Calculations on strontium metatantalate(201) surface (Pnma) (terminated by 2 O, with SrO2 beneath, from the bulk band edges) with DFT-r2SCAN yield an E_vac − E_VBM of 6.48 eV.

With r²SCAN+rVV10, we obtain for AcH2Br (P-3m1) an average volume per atom of 20.7 Å3/atom.

Calculations on Sr2FeUO6(010) surface (P2_1/c) (O-terminated, with O beneath) with r²SCAN+U yield a mean in-plane tensile surface stress of -0.3 N/m.

With r²SCAN+rVV10, we obtain for a neutral vacancy on the Sn sublattice in Ag2CdSnSe2S2 (Fmm2) (in the tin-rich limit) (remark: ends as Se on Sn's site beside a vacancy of Se) a formation energy E_f of 4.02 eV.